Calculated properties

We ran r2SCAN+U on cubic Ni₃B₇O₁₃I boracite and found that its distance to the next valence band of its spin is 0.00 eV.

When Os₂ZnBa₃O₉ (space group P6₃/mmc) is calculated with r2SCAN, the distance to the next valence band of its spin is 0.00 eV.

We ran r2SCAN on cupromolybdite (Mo₂Cu₃O₉) and found that its distance to the next valence band of its spin is 0.00 eV.

When CrCaRb₂Cl₆ (space group I4/mmm) is calculated with r2SCAN+U+rVV10, the distance to the next valence band of its spin is 1.06 eV.